First-principles data

r2SCAN+rVV10 gives an adsorbed Ru monomer at a type-B step (triangular microfacet) on Re(0001) (remark: this method missed its lab check on metal adatoms) an adsorption energy at the step's foot, from the free atom (negative if bound) of -6.378 eV.
HSE06 on r2SCAN geometries predicts that an O atom (bonded to 2 Ga and 1 Zn; 3.51 Å from the defect) at interstitial H (charge +1; as a hydroxyl; nearest metals Ga at 2.4 Å, Zn at 2.6 Å, Zn at 2.6 Å, Ga at 2.6 Å and Zn at 2.7 Å) in amorphous Ga-Zn-O with Ga:Zn = 1:1 (remark: such values missed their lab check; a learned potential made the glass) has a quadrupole coupling C_Q of ¹⁷O of 5.57 MHz.
HSE06 on r2SCAN geometries gives an O atom (bonded to 1 In and 2 Ga at 1.97 to 2.12 Å) in amorphous In-Ga-O with In:Ga = 1:2 (quenched, defect-free, sample ID 4) (remark: such values missed their lab check; a learned potential made the glass) a quadrupole coupling C_Q of ¹⁷O of 5.19 MHz.
r2SCAN with HSE06 band edges gives Pt replacing Zn in sphalerite (ZnS) (remark: such peaks were too low in GaN) an emission peak if radiative (hole capture at charge -1) of 1.36 eV.
rev-vdW-DF2 predicts that the Nb_W+C_Se complex, two substituents on neighbouring sites, in isolated free-standing monolayer 2H-WSe2 (remark: not checked against measurements) has a binding energy (positive if they attract) (between neutral defects) of -0.11 eV.
LAK on r2SCAN geometries gives an O atom (bonded to 1 In, 2 Ga and 1 Zn; 3.90 Å from the defect) at interstitial H (charge -1; as H on metal; nearest metals Zn at 1.7 Å, Zn at 2.0 Å, In at 2.4 Å, In at 2.8 Å and Ga at 3.6 Å) in a-InGaZnO (In:Ga:Zn = 2:3:1) (remark: such values missed their lab check; a learned potential made the glass; usually not the lowest form at this charge; includes a lasting rearrangement of the glass) a quadrupole coupling C_Q of ¹⁷O of 1.40 MHz.
r2SCAN on HSE06 geometries gives a substitutional C atom neighboring a substitutional In atom in Si (charge 0, spin 1/2, about Cs symmetry, nucleus: Si with 4 Si at 2.36 Å, 3.78 Å from the atom with the most spin, mean of 2 alike, the higher in isotropic coupling's size of 2 such) (remark: the cell is far too small for this state) a net spin on the atom (in its Voronoi cell) of 0.020 electrons.
PW6B95-D3(BJ)//ωB97X-D3(BJ) gives the reactant complex of the gas-phase ligand exchange IrF6 + Al(N(CH3)2)3 → Ir(N(CH3)2)F5 + Al(N(CH3)2)2F (2S + 1 = 4) (remark: not checked against measurements; spin-contaminated; strong spin-orbit coupling is left out) an enthalpy at 298 K relative to the separated reactants of -411.4 kJ/mol.